Formula; System; Theory; Remark; IR band intensity per simulation cell (electric field along the surface normal) [km/mol]
OH/H-terminated Si(100)-(2×1) (one of each per dimer, all OH on the same side of the dimer row); band of the umbrella of CH3 bonded to Si (3 modes per cell) at the reacting site after the step O-H* + SiMe3(NMe2) → O-SiMe3* + HNMe2, cell area 1.2 nm²; rev-vdW-DF2; "not checked against measurements; the product may have lower forms"; 16
Q³ α-cristobalite SiO₂(101) surface (4.9 SiOH nm⁻²); band of the torsion of OH bonded to Si (one mode per cell) at the reacting site before the step O-HfCl3* + H2S → O-HfCl2(SH)* + HCl (earlier: HfCl4 binds at O-H and loses Cl as HCl), cell area 1.6 nm²; rev-vdW-DF2; not checked against measurements; 3.0